Simulation summary

With ωB97X-D3(BJ), we obtain for gaseous BaF (name: barium monofluoride) a zero-point energy EZP of 0.029 eV and a vibrational frequency (harmonic) of 470 cm^-1. Calculations on gaseous InBr3(SMe2) (name: tribromo(dimethyl sulfide)indium) with ωB97X-D3(BJ) yield a zero-point energy EZP of 2.198 eV. Calculations on gaseous TaH5⁻ (doublet, anion of: tantalum pentahydride) with ωB97X-D3(BJ) yield a zero-point energy EZP of 0.739 eV, a lowest harmonic vibrational wavenumber of 125 cm^-1 and a highest harmonic vibrational frequency of 1785 cm^-1. With ωB97X-D3(BJ), we obtain for gaseous Ti(MeCp)I3⁻ (doublet, anion of: triiodo(methylcyclopentadienyl)titanium) a zero-point energy EZP of 3.136 eV. Calculations on gaseous Sb(SH)2 (name: bis(sulfanyl)antimony) with ωB97X-D3(BJ) yield a zero-point energy EZP of 0.506 eV, a lowest harmonic vibrational wavenumber of 116 cm^-1 and a highest harmonic vibrational frequency of 2750 cm^-1. Calculations on gaseous InCl3(NHMe2)⁻ (doublet, anion of: trichloro(dimethylamine)indium) with ωB97X-D3(BJ) yield a zero-point energy EZP of 2.680 eV. Calculations on gaseous Hf(OMe)4(PH3) (name: tetramethoxo(phosphine)hafnium) with ωB97X-D3(BJ) yield a zero-point energy EZP of 5.238 eV. Calculations on gaseous HfCl3(OAc) (name: (acetato)trichlorohafnium) with ωB97X-D3(BJ) yield a zero-point energy EZP of 1.506 eV. Calculations on gaseous MgCl(OMe)⁺ (doublet, cation of: chloro(methoxo)magnesium) with ωB97X-D3(BJ) yield a zero-point energy EZP of 1.055 eV, a lowest harmonic vibrational wavenumber of 42 cm^-1 and a highest harmonic vibrational frequency of 3175 cm^-1. With ωB97X-D3(BJ), we obtain for gaseous AlH2(NMe3)⁺ (singlet, cation of: dihydrido(trimethylamine)aluminium) a zero-point energy EZP of 3.753 eV. Calculations on gaseous Zr(MeCp)(OMe)⁻ (doublet, anion of: methoxo(methylcyclopentadienyl)zirconium) with ωB97X-D3(BJ) (remark: a ground state's spin is unsure) yield a zero-point energy EZP of 4.129 eV. Calculations on gaseous MnI(CO)⁻ (quartet, anion of: carbonyliodomanganese) with ωB97X-D3(BJ) yield a zero-point energy EZP of 0.213 eV, a lowest harmonic vibrational wavenumber of 60 cm^-1 and a highest harmonic vibrational frequency of 1811 cm^-1. Calculations on gaseous OAc⁻ (singlet, anion of: the neutral radical of the acetato ligand) with ωB97X-D3(BJ) yield a zero-point energy EZP of 1.322 eV, a lowest harmonic vibrational wavenumber of 51 cm^-1 and a highest harmonic vibrational frequency of 3126 cm^-1. Calculations on gaseous CrOBr (name: bromooxochromium) with ωB97X-D3(BJ) yield a zero-point energy EZP of 0.091 eV. With ωB97X-D3(BJ), we obtain for gaseous C2H3⁺ (singlet, cation of: vinyl radical) a zero-point energy EZP of 0.952 eV, a lowest harmonic vibrational wavenumber of 272 cm^-1 and a highest harmonic vibrational frequency of 3297 cm^-1. With ωB97X-D3(BJ), we obtain for gaseous [(InH3)2]⁺ (doublet, in loosely held pieces, cation of: indium trihydride dimer) a zero-point energy EZP of 1.006 eV, a lowest harmonic vibrational wavenumber of 30 cm^-1 and a highest harmonic vibrational frequency of 4274 cm^-1. With ωB97X-D3(BJ), we obtain for gaseous SiCl2⁻ (doublet, anion of: silicon dichloride) a zero-point energy EZP of 0.059 eV. With ωB97X-D3(BJ), we obtain for gaseous AlH(NHMe)⁺ (singlet, cation of: hydrido(methylamido)aluminium) a zero-point energy EZP of 1.665 eV, a lowest harmonic vibrational wavenumber of 166 cm^-1 and a highest harmonic vibrational frequency of 3592 cm^-1. Calculations on gaseous HNEtMe⁺ (doublet, cation of: ethylmethylamine) with ωB97X-D3(BJ) yield a zero-point energy EZP of 3.246 eV. Calculations on gaseous ReO2Br⁺ (doublet, cation of: bromodioxorhenium) with ωB97X-D3(BJ) yield a zero-point energy EZP of 0.201 eV. With ωB97X-D3(BJ), we obtain for gaseous Rh(EtCp)2⁻ (triplet, anion of: bis(ethylcyclopentadienyl)rhodium) (remark: a ground state's spin is unsure) a zero-point energy EZP of 7.533 eV. With ωB97X-D3(BJ), we obtain for gaseous NI2⁻ (triplet, in loosely held pieces, anion of: nitrogen diiodide) a zero-point energy EZP of 0.054 eV. Calculations on gaseous SiH2(NEt2)2 (name: bis(diethylamino)silane (BDEAS)) with ωB97X-D3(BJ) yield a zero-point energy EZP of 8.131 eV. Calculations on gaseous InI (name: indium monoiodide) with ωB97X-D3(BJ) yield a zero-point energy EZP of 0.012 eV and a vibrational frequency (harmonic) of 200 cm^-1.